First-principles data

Crystal; Symmetry; Theory; Mean distance from the Pd site to its 4 nearest neighbours [Å]
Hf2PdSi2; C2/m, No. 12; DFT (r2SCAN); 2.436
TaNb3Pd2Si4; Cm; DFT (r2SCAN); 2.374
SnPd2SeS2; C2/m, No. 12; DFT-PBEsol; 2.406